BaCuSn (P6_3/mmc) was studied in vdW-DF-C09 (remark: without LO-TO splitting), where its highest zone-center phonon frequency equals 178 cm⁻¹.
Al7As5Sb2 (R3m) was studied in r2SCAN, where its mean electron effective mass equals 0.34 electron masses.